First-principles data

Within MACE-MPA-0 (machine-learned potential), Nb15Sn (Pm-3m) is found to have a lowest optical phonon frequency at Γ (imaginary shown as negative) of 102.5 cm⁻¹.
monoclinic magnesium cadmium zinc oxide MgCdZn₂O₄ (Pm) was studied in HSE06@PBE, where its calculated direct band gap equals 2.418 eV.
Within r²SCAN, trigonal strontium lead tin oxide Sr₃PbSn₂O₉ (P3̄m1) is found to have a cell volume per atom of 14.0 Å³ per atom.
Within r²SCAN, Hf3PtS4Te4 (R3m) is found to have a cell volume per atom of 26.9 Å³ per atom.
Within LDA, rhombohedral Sn₂SiGe₂ (R3m) (remark: doubtful: it includes the strain energy of another functional's geometry) is found to have a ΔEf of 0.11 eV atom⁻¹.
Within OFR2, cubic magnesium iridium aluminum silicide Mg₄Ir₈Al₃Si (Pm3̄m) (remark: doubtful) is found to have a density of states within about 0.4 eV of the Fermi energy of 0.251 states/eV per atom.
Within vdW-DF2, hexagonal yttrium nickel boride YNi₃B₂ (P6/mmm) (remark: without LO-TO splitting) is found to have a highest Γ-point phonon frequency of 485 cm⁻¹.
C6H6S6 (P21/c) (at 1.5 GPa) was studied in TASK, where its direction-averaged hole mass mh (harmonic mean) equals 4.407 m_0.